First-principles data

DFT-LDA run on Pb2IrNaO6 [R3], neutral H at an interstitial site, relative to the pure elements, supercell of 40 atoms (remark: doubtful: it includes the strain energy of another functional's geometry) finished: defect formation energy = -1.12 eV
HSE06 hybrid DFT run on Ba2LaTi2O7 [I4/mmm], neutral Ti vacancy, 24-atom cell, from the pure elements (remark: doubtful: it includes the strain energy of another functional's geometry) finished: defect formation energy = 10.37 eV
DFT (PBEsol) run on W11V5 [P4/mmm], neutral vacant W site (site 4 of 4), 32-atom supercell, V-rich conditions finished: defect formation energy = 4.11 eV
HSE06 hybrid DFT run on Ti3NbN [Pm-3m], neutral Nb interstitial, 35-atom cell, from the pure elements (remark: doubtful: it includes the strain energy of another functional's geometry) finished: defect formation energy = 5.32 eV
DFT (PBEsol) run on Al2YInN4 [P3m1], neutral Y on the In site, 32-atom supercell, +3% in-plane biaxial strain, (0001)-oriented in the ordered crystal's frame, pure-element reservoirs finished: defect formation energy = -2.94 eV
PET-MAD-S 1.6 (machine-learned potential) run on TaMo7 [P4/mmm], neutral C interstitial, 32-atom cell, Ta-rich finished: defect formation energy = 0.76 eV
optB88-vdW run on Mo2TiHfN2 [Pm], neutral Mo on the Hf site, relative to the pure elements, supercell of 24 atoms (remark: doubtful: it includes the strain energy of another functional's geometry) finished: defect formation energy = 1.56 eV
r2SCAN meta-GGA run on TaZr2Hf3N6 [P3m1], neutral Ta on the Hf site (site 3 of 3), relative to the pure elements, supercell of 48 atoms (remark: doubtful) finished: defect formation energy = 1.47 eV